Computed values

| Compound | Symmetry | Functional | Volume [Å3/atom] |
|---|---|---|---|
| Cs4CuAuAs2 | C2/m | r²SCAN+rVV10 | 34.4 |
| intermetallic Sr$_2$Ag$_7$In$_{12}$ | P-6, hexagonal | DFT (r2SCAN) | 23.8 |
| Cu$_2$AlSe$_2$S | Cc, monoclinic | DFT (r2SCAN) | 20.1 |
| Li$_2$ZrGeO | P4/mmm, tetragonal | DFT (r2SCAN) | 13.5 |
| AmScSb (americium scandium antimonide) | P4/nmm, tetragonal | r²SCAN+rVV10 | 27.4 |
| V$_2$MoB$_4$ (vanadium molybdenum boride) | Immm, orthorhombic | DFT (r2SCAN) | 8.8 |
| Mg$_4$Rh$_7$Sb$_6$ (magnesium rhodium antimonide) | Im-3m, cubic | DFT (r2SCAN) | 18.1 |
| CuPtIrS$_4$ (copper platinum iridium sulfide) | Imma, orthorhombic | DFT (r2SCAN) | 17.4 |
| intermetallic Sc$_4$HfAg$_3$ | P4/mmm, tetragonal | DFT (r2SCAN) | 20.8 |
| NH4PO2F2 | Pnma | r²SCAN+rVV10 | 9.6 |
| intermetallic ScHfIn$_2$ | Cmmm, orthorhombic | DFT (r2SCAN) | 21.7 |
| Li$_6$CuCl$_8$ (lithium copper chloride) | I4/mmm, tetragonal | DFT (r2SCAN) | 17.7 |
| Y8Ni2Pd | C2/m | DFT (r2SCAN) | 25.5 |
| Ca2Rh2CuSi3 | Amm2 | DFT (r2SCAN) | 17.6 |
| NaNpCl$_5$ (sodium neptunium chloride) | C2/c, monoclinic | r²SCAN+U | 31.2 |
| InTaOI4 | C2 | r²SCAN+rVV10 | 31.5 |
| Sc$_6$GeAs$_2$S$_3$ | C2/m, monoclinic | DFT (r2SCAN) | 19.3 |
| Y2Ir3Al5 | Cmc21 | DFT (r2SCAN) | 17.8 |
| C26H38N4O8P2 | P-1 | r²SCAN+rVV10 | 8.5 |
| Sr2Au3Ga4Ge | P-4m2 | DFT (r2SCAN) | 21.4 |
| intermetallic Fe$_3$Co$_2$ | P4/mmm, tetragonal | DFT (r2SCAN) | 11.5 |
| C18H12Cl2N2O | P-1 | r²SCAN+rVV10 | 10.6 |
| V$_4$O$_7$F$_5$ | P1, triclinic | r²SCAN+U | 12.5 |
| Fe$_6$NiGe$_6$ (iron nickel germanide) | Immm, orthorhombic | DFT (r2SCAN) | 13.4 |